Compound	Symmetry	System	Method	E_vac − E_CBM [eV]	observed
ordered Sc₀.₅Al₀.₅N(010) surface	Pna2₁, orthorhombic	13.7 Å slab	HSE06	1.65	-
InLuO₃(0001) surface	R-3, rhombohedral	9.8 Å slab	HSE06@PBE	1.44	-
OPb	P4/nmm, tetragonal	2D sheet, 4 monolayers	rVV10	2.95	-
2H-SnS2	P-3m1	sheet, 4 layers	optB88-vdW	5.39	SnS2 (P-3m1): electron affinity = 4.2 eV
S₄SnZr	P2/m, monoclinic	2D sheet, 1-layer	optB86b-vdW	6.40	-
HgZnS2	P3m1	(11-20) surface, 4.0 Å film	HSE06@PBE	3.71	-
ordered Mg₀.₂₅Cd₀.₂₅Zn₀.₅S(010) surface	Cm, monoclinic	7.8 Å slab	r²SCAN	3.45	-
pyrite-type GeO₂(001) surface	-	7.1 Å slab	r²SCAN	6.36	-
ordered Mg₀.₅Zn₀.₅O(010) surface	Cm, monoclinic	8.1 Å slab	PBE	3.52	-
ferroelectric orthorhombic HfO₂(100) surface	-	7.8 Å slab	PBE	2.94	HfO2 (phase not stated): electron affinity = 2.7 eV
ordered Sn₀.₅Ge₀.₅Sb₂Te₄	C2/m, monoclinic	2D sheet, 1-layer	HSE06@PBE	3.98	-
ordered Ga₀.₂₅Al₀.₇₅P₀.₂₅As₀.₇₅(11-20) surface	R3m, rhombohedral	6.0 Å slab	PBE+D3(BJ)	4.87	-